DFT results

| crystal | case | functional | remark | result |
|---|---|---|---|---|
| AlN(10-10) with coadsorbed NH2 and H, one on each first-layer Al and N atom, respectively | surface N atom (bonded to 2 H and Al, and to Hf of the adsorbate; donating an H bond to N; 0.1 Å above the adsorbate-free surface's top heavy atom) beside the adsorbed product of the step N-H* + Hf(NMe2)4 → N-Hf(NMe2)3* + HNMe2, θ = 1.08 nm⁻² | r²SCAN+rVV10 | the product may have lower forms | bond length N-H 1.02 Å; bond length N-Al 1.87 Å; bond length N-Hf (to the adsorbate) 2.40 Å; hydrogen-bond length from H to its acceptor (donated to N) 2.26 Å |
| dried amorphous SiO2, with strained, exposed Si and 1.4 free OH per nm² | N atom (bonded to 3 H, and to Si of the surface) of intact adsorbed NH3, coverage 0.69 per nm² | r²SCAN+rVV10 | one small patch, and a learned potential made the glass; the surface is metastable, as it has a lower form | bond length N-H 1.02 Å; bond length N-Si (to the surface) 1.90 Å; height above the adsorbate-free surface's top heavy atom 0.2 Å |
| NH2- and NH-covered beta-phase Si3N4(0001) (6.0 and 6.0 per nm², respectively) | N atom (in C3H9AlNO; bonded to 2 H and Al) of the adsorbed product of the step N-AlMe(OiPr)* + NH3 → N-Al(NH2)(OiPr)* + CH4 (earlier: AlMe2(OiPr) monomer binds at N-H and loses Me as CH4), θ = 0.67 nm⁻² | r²SCAN+rVV10 | the product may have lower forms | bond length N-H 1.01 Å; bond length N-Al 1.85 Å; height above the adsorbate-free surface's top heavy atom 1.7 Å |
| bare GaN(10-10) | surface N atom (bonded to H and 3 Ga; level with the adsorbate-free surface's top heavy atom) beside reacted HBr (split into Br (on Ga) and H (on N)), coverage 1.01 per nm² | r²SCAN+rVV10 | other products may be lower | bond length N-H 1.02 Å; shortest bond length N-Ga 1.93 Å; longest bond length N-Ga 1.95 Å |
| hydroxylated (-111) surface of monoclinic HfO2 with 2.3 terminal and 2.3 bridging OH groups per nm² | N atom (bonded to H and 2 C) of intact adsorbed imidazole, θ = 0.76 nm⁻² | r²SCAN+rVV10 | - | bond length N-H 1.01 Å; shortest bond length N-C 1.34 Å; longest bond length N-C 1.38 Å; height above the adsorbate-free surface's top heavy atom 2.4 Å |
| Si(100)-p(2×2) (clean, buckled dimers) | N atom (bonded to 2 H and C, and to Si of the surface) of intact adsorbed MeNH2, θ = 0.85 nm⁻² | r²SCAN+rVV10 | - | bond length N-H 1.02 Å; bond length N-C 1.49 Å; bond length N-Si (to the surface) 1.93 Å; height above the adsorbate-free surface's top heavy atom 1.3 Å |
| (-111)-oriented monoclinic ZrO2 after surface hydroxylation (4.5 × 10¹⁴ OH/cm² in bridging sites) | N atom (in C6H6N; bonded to H and C, and to Zr of the surface) of the adsorbed product of the step OH* + aniline → NHPh* + H2O, θ = 0.75 nm⁻² | r²SCAN+rVV10 | the product may have lower forms | bond length N-H 1.02 Å; bond length N-C 1.38 Å; bond length N-Zr (to the surface) 2.17 Å; height above the adsorbate-free surface's top heavy atom 0.5 Å |
| TiN(111) with NH adsorbed at 100% of the lattice positions that the next N atoms would occupy | surface N atom (bonded to H and 3 Ti, and to Hf of the adsorbate; 0.1 Å above the adsorbate-free surface's top heavy atom; one of 2 alike) beside the adsorbed product of the step N-H* + Hf(NMe2)4 → N-Hf(NMe2)3* + HNMe2, θ = 1.08 nm⁻² | r²SCAN+rVV10 | an idealized termination; the product may have lower forms | bond length N-H 1.02 Å; shortest bond length N-Ti 2.06 Å; longest bond length N-Ti 2.15 Å; bond length N-Hf (to the adsorbate) 2.44 Å |
| bare RuAl(110) | N atom (bonded to 2 H and C, and to Ru of the surface) of intact adsorbed MeNH2, coverage 1.00 per nm² | r²SCAN+rVV10 | - | bond length N-H 1.01 Å; bond length N-C 1.48 Å; bond length N-Ru (to the surface) 2.22 Å; height above the adsorbate-free surface's top heavy atom 2.4 Å |
| pristine iridium (111) substrate | N atom (bonded to H and 2 C, and to Ir of the surface) of intact adsorbed pyrrole, θ = 0.98 nm⁻² | r²SCAN+rVV10 | - | bond length N-H 1.02 Å; bond length N-C 1.47 Å; bond length N-Ir (to the surface) 2.14 Å; height above the adsorbate-free surface's top heavy atom 2.1 Å |
| pristine α-Al2O3(0001) | N atom (bonded to H and 2 C) of intact adsorbed pyrrole, θ = 0.73 nm⁻² | r²SCAN+rVV10 | - | bond length N-H 1.01 Å; shortest bond length N-C 1.35 Å; longest bond length N-C 1.37 Å; height above the adsorbate-free surface's top heavy atom 2.5 Å |
| bare MgO(100) | N atom (bonded to 2 H and N, and to Mg of the surface; one of 2 alike) of intact adsorbed N2H4, coverage 0.71 per nm² | r²SCAN+rVV10 | - | bond length N-H 1.02 Å; bond length N-N 1.44 Å; bond length N-Mg (to the surface) 2.38 Å; height above the adsorbate-free surface's top heavy atom 2.3 Å |
| pristine molybdenum (110) substrate | N atom (bonded to 2 H, and to 2 Mo of the surface) of intact adsorbed NH2, θ = 0.89 nm⁻² | r²SCAN+rVV10 | - | bond length N-H 1.02 Å; bond length N-Mo (to the surface) 2.17 Å; height above the adsorbate-free surface's top heavy atom 1.8 Å |
| bare (001) surface of C54-TiSi2 | N atom (in C8H21N2Si; bonded to H, C and Si, and to Ti of the surface; one of 2 alike) of reacted SiH2(NHtBu)2 (split into C8H21N2Si (on Si and Ti) and H (on Si)), θ = 0.64 nm⁻² | r²SCAN+rVV10 | the thin slab distorts; the surface is metastable, as it has a lower form; other products may be lower | bond length N-H 1.02 Å; bond length N-C 1.52 Å; bond length N-Si 1.81 Å; bond length N-Ti (to the surface) 2.39 Å; height above the adsorbate-free surface's top heavy atom 2.4 Å |
| bare Rh(111) | N atom (bonded to 2 H and C, and to Rh of the surface) of intact adsorbed MeNH2, coverage 1.01 per nm² | r²SCAN+rVV10 | - | bond length N-H 1.02 Å; bond length N-C 1.48 Å; bond length N-Rh (to the surface) 2.13 Å; height above the adsorbate-free surface's top heavy atom 2.2 Å |
| pristine ruthenium (0001) substrate | N atom (in C6H6N; bonded to H and C, and to Ru of the surface) of the adsorbed product of the step aniline → NHPh* + H* (aniline dissociates at a bond to H), θ = 0.99 nm⁻² | r²SCAN+rVV10 | the product may have lower forms | bond length N-H 1.02 Å; bond length N-C 1.36 Å; bond length N-Ru (to the surface) 2.12 Å; height above the adsorbate-free surface's top heavy atom 2.2 Å |